Simulation summary

ordered Cd0.2Hg0.2Zn0.6Te [No. 160] | MACE-MPA-0 (machine-learned potential) | bulk elastic modulus 40 GPa
IrCu11 [No. 12] | HSE06 | atomic volume 12.2 Å3/atom
Mg3Y2CuAu [C2], C2 order | optB88-vdW (remark: doubtful: it includes the strain energy of another functional's geometry) | E_form -0.34 eV atom⁻¹
Ni3AgSn2Sb [No. 8], (100)-plane biaxial strain: +3%, cell clamped out of plane | r2SCAN | mean nearest-neighbour distance 2.575 Å | d_min(Ni–first shell) 2.540 Å | largest Ni–ligand distance in the first coordination shell 2.864 Å